| Crystal | Case | Functional | Remark | Length of the W–H bond [Å] | d<sub>min</sub>(W–W) [Å] | Longest W–W bond [Å] | W–C bond length to the adsorbate [Å] |
|---|---|---|---|---|---|---|---|
| W(110) (clean surface) | surface W atom (bonded to H and 10 W, and to C of the adsorbate; level with the adsorbate-free surface's top heavy atom; one of 3 alike) beside reacted Ti(NMe2)4 (split into C8H23N4Ti (on W) and H (on W)), coverage 0.88 per nm² | r2SCAN+rVV10 | other products may be lower | 2.15 | 2.67 | 3.16 | 2.40 |